First-principles data

* silver aluminium diselenide (AgAlSe2) in P-4m2, +1.5% biaxial strain in the (001) plane: PET-OMAD-S (machine-learned potential) κ_l,avg (300 K) 2.093 W m-1 K-1, κ_L perpendicular to c at 300 K 2.436 W m-1 K-1, c-axis component of the lattice thermal conductivity tensor at 300 K 1.406 W m-1 K-1, isotropic average of the lattice thermal conductivity tensor at 300 K in the absence of isotopic disorder 2.106 W m-1 K-1
* SbNO in P32: r²SCAN (remark: doubtful: two programs disagree under PBEsol) κ_l,avg (300 K) 3.353 W m-1 K-1, κ_L perpendicular to c at 300 K 2.704 W m-1 K-1, c-axis component of the lattice thermal conductivity tensor at 300 K 4.651 W m-1 K-1, isotropic average of the lattice thermal conductivity tensor at 300 K in the absence of isotopic disorder 3.358 W m-1 K-1
* ordered Mg0.25Zn0.75O in R-3m: r²SCAN κ_l,avg (300 K) 7.073 W m-1 K-1, κ_L perpendicular to c at 300 K 7.743 W m-1 K-1, c-axis component of the lattice thermal conductivity tensor at 300 K 5.734 W m-1 K-1, isotropic average of the lattice thermal conductivity tensor at 300 K in the absence of isotopic disorder 7.187 W m-1 K-1
* BeHgZnS3 in P3m1: r²SCAN κ_l,avg (300 K) 2.397 W m-1 K-1, κ_L perpendicular to c at 300 K 3.129 W m-1 K-1, c-axis component of the lattice thermal conductivity tensor at 300 K 0.932 W m-1 K-1, isotropic average of the lattice thermal conductivity tensor at 300 K in the absence of isotopic disorder 2.456 W m-1 K-1
* ordered Cd0.75Hg0.25Se in P-43m: r²SCAN κ_l,avg (300 K) 2.075 W m-1 K-1, isotropic average of the lattice thermal conductivity tensor at 300 K in the absence of isotopic disorder 2.093 W m-1 K-1
* ordered Cd0.25Hg0.75S in P-43m: r²SCAN κ_l,avg (300 K) 0.739 W m-1 K-1, isotropic average of the lattice thermal conductivity tensor at 300 K in the absence of isotopic disorder 0.742 W m-1 K-1
* wurtzite magnesium monosulfide: PET-OMat-S (machine-learned potential) κ_l,avg (300 K) 33.76 W m-1 K-1, κ_L perpendicular to c at 300 K 32.97 W m-1 K-1, c-axis component of the lattice thermal conductivity tensor at 300 K 35.34 W m-1 K-1, isotropic average of the lattice thermal conductivity tensor at 300 K in the absence of isotopic disorder 35.45 W m-1 K-1
* lanthanum sulfofluoride (LaSF) in R-3m: PET-MAD-S 1.6 (machine-learned potential) κ_l,avg (300 K) 3.333 W m-1 K-1, κ_L perpendicular to c at 300 K 3.492 W m-1 K-1, c-axis component of the lattice thermal conductivity tensor at 300 K 3.016 W m-1 K-1, isotropic average of the lattice thermal conductivity tensor at 300 K in the absence of isotopic disorder 3.336 W m-1 K-1
* gallium sesquitelluride (Ga2Te3) in Imm2: r²SCAN (remark: doubtful: two programs disagree under PBEsol) κ_l,avg (300 K) 4.350 W m-1 K-1, isotropic average of the lattice thermal conductivity tensor at 300 K in the absence of isotopic disorder 4.451 W m-1 K-1; vs observed: Ga2Te3 (α, F-43m): thermal conductivity = 0.47 W/(m K) (300 K)
* GaAl2Sb3 in P3m1, at 6 GPa: PET-OMAD-S (machine-learned potential) κ_l,avg (300 K) 17.33 W m-1 K-1, κ_L perpendicular to c at 300 K 18.73 W m-1 K-1, c-axis component of the lattice thermal conductivity tensor at 300 K 14.52 W m-1 K-1, isotropic average of the lattice thermal conductivity tensor at 300 K in the absence of isotopic disorder 17.59 W m-1 K-1
* gallium monophosphide (GaP): PET-OMAD-S+D3(BJ) (machine-learned potential) κ_l,avg (300 K) 104.2 W m-1 K-1, isotropic average of the lattice thermal conductivity tensor at 300 K in the absence of isotopic disorder 118.0 W m-1 K-1; vs observed: thermal conductivity = 0.8 W/(cm K) (zincblende, 300 K)
* LiBeN in P21/c: PET-OMat-S (machine-learned potential) κ_l,avg (300 K) 13.96 W m-1 K-1, isotropic average of the lattice thermal conductivity tensor at 300 K in the absence of isotopic disorder 14.24 W m-1 K-1
* AgIn5Se8 in P-42m: PET-MAD-S 1.6 (machine-learned potential) κ_l,avg (300 K) 1.963 W m-1 K-1, κ_L perpendicular to c at 300 K 2.429 W m-1 K-1, c-axis component of the lattice thermal conductivity tensor at 300 K 1.030 W m-1 K-1, isotropic average of the lattice thermal conductivity tensor at 300 K in the absence of isotopic disorder 1.978 W m-1 K-1
* Sn2GeSTe2 in P3m1, at 2 GPa: PET-MAD-S 1.6 (machine-learned potential) κ_l,avg (300 K) 1.161 W m-1 K-1, κ_L perpendicular to c at 300 K 1.237 W m-1 K-1, c-axis component of the lattice thermal conductivity tensor at 300 K 1.009 W m-1 K-1, isotropic average of the lattice thermal conductivity tensor at 300 K in the absence of isotopic disorder 1.164 W m-1 K-1
* Mg2ZnN2 in I4/mmm, +1% uniaxial strain along [100]: PET-OMAD-S (machine-learned potential) κ_l,avg (300 K) 12.43 W m-1 K-1, κ_L perpendicular to c at 300 K 11.86 W m-1 K-1, c-axis component of the lattice thermal conductivity tensor at 300 K 13.56 W m-1 K-1, isotropic average of the lattice thermal conductivity tensor at 300 K in the absence of isotopic disorder 13.14 W m-1 K-1
* ordered Al0.75In0.25N in P-43m: PET-OMAD-S (machine-learned potential) κ_l,avg (300 K) 88.22 W m-1 K-1, isotropic average of the lattice thermal conductivity tensor at 300 K in the absence of isotopic disorder 88.79 W m-1 K-1